Computed values

r2SCAN run on Mg2Al3TiS8 [No. 166] finished: electron effective mass for density of states calculations = 2.6 mₑ, effective density of states at the conduction band edge at 300 K = 1e+20 per cm³, energy offset of the next same-spin conduction band = 0.05 eV, m_h = 19 mₑ, hole density-of-states effective mass = 11 mₑ, effective DOS N_v (T = 300 K) = 8.6e+20 per cm³
r2SCAN+rVV10 run on Cs4SrCl6 [No. 167] finished: electron effective mass for density of states calculations = 0.45 mₑ, effective density of states at the conduction band edge at 300 K = 7.7e+18 per cm³, energy separation to the next conduction band = 0.61 eV, m_h = 21 mₑ, hole density-of-states effective mass = 17 mₑ, effective DOS N_v (T = 300 K) = 1.8e+21 per cm³
r2SCAN+U run on MnB2O4 [No. 15] finished: electron effective mass for density of states calculations = 14 mₑ, effective density of states at the conduction band edge at 300 K = 1.3e+21 per cm³, energy offset of the next same-spin conduction band = 0.00 eV, m_h = 3.9 mₑ, hole density-of-states effective mass = 3.6 mₑ, effective DOS N_v (T = 300 K) = 1.7e+20 per cm³
r2SCAN+rVV10 run on C10H16MnO9S [No. 4] finished: electron effective mass for density of states calculations = 5.7 mₑ, effective density of states at the conduction band edge at 300 K = 3.4e+20 per cm³, energy offset of the next same-spin conduction band = 0.00 eV, hole density-of-states effective mass = 17 mₑ, effective DOS N_v (T = 300 K) = 1.8e+21 per cm³, splitting between the top valence band and the next same-spin band = 0.13 eV